Simulation summary

| Crystal | System | Theory | Remark | Ti 2p3/2 CLS relative to the substrate component [eV] | Ti 2p3/2 initial-state shift vs. the substrate line [eV] | Screening component of the substrate-referenced titanium 2p3/2 binding-energy shift [eV] |
|---|---|---|---|---|---|---|
| clean C54-TiSi<sub>2</sub>(001) slab | surface Ti atom (bonded to H and 7 Si, and to C of the adsorbate; level with the adsorbate-free surface's top heavy atom) beside intact adsorbed SiMe3(NHSiMe3), surface coverage 0.64 nm⁻² | r2SCAN ΔSCF on r2SCAN+rVV10 geometries | its lab check passed, but had no case like this; the thin slab distorts; the surface is metastable, as it has a lower form; a bond of the surface opens | 0.57 | 0.96 | -0.39 |